Calculated properties

Task: estimate the GGA-PBE result for PdFePt3Ni3 (No. 115).
Answer: total magnetic moment per atom 0.80 μ_B/atom

Task: estimate the DFT-LDA result for Co2AgCu3 (Pm) (on the lattice of Pt2AgCu3).
Answer: total magnetic moment per atom 0.52 μ_B/atom

Task: estimate the GGA-PBE result for FeNiP4 (No. 123).
Answer: total magnetic moment per atom 0.00 μ_B/atom

Task: estimate the PBE+U result for LiScMn2O4 (No. 129).
Answer: total magnetic moment per atom 0.00 μ_B/atom

Task: estimate the RPBE result for iron digermanide (FeGe2) (No. 69) ((110)-plane biaxial strain: +1%).
Answer: total magnetic moment per atom 0.00 μ_B/atom

Q: What does GGA-PBE give for NiTaO4 (Cmmm)?
A: The total magnetic moment per atom is 0.19 μ_B/atom.

Task: estimate the PBE+D3(BJ) result for Mo3ReS7Se (No. 156) ((0001)-plane biaxial strain: +1%).
Answer: total magnetic moment per atom 0.04 μ_B/atom

Task: estimate the GGA-PBEsol result for ordered Sr0.5Ca0.5RuO3 (No. 121).
Answer: total magnetic moment per atom 0.33 μ_B/atom